| Formula | Theory | Remark | Result |
|---|---|---|---|
| CuAl2–c-BN (001) interface | r²SCAN | - | interface energy 2.36 J/m² |
| Pm-3m Cu3Au(100) on P-1 Nb2Se9(001) | r²SCAN+rVV10 | - | shortest distance across 2.35 Å; interface dipole -0.65 eV |
| cubic BaO (100)/monoclinic ZrMo2O8 (001) | r²SCAN+rVV10 with HSE06 band edges | - | valence offset (film less substrate) 3.09 eV; conduction offset (film less substrate) 1.99 eV |
| interface between crystalline Zr3HfC4 and a-HfO2, with 7 O/nm² at the interface | r²SCAN | a learned potential made the glass | work function of the parted electrode 4.972 eV |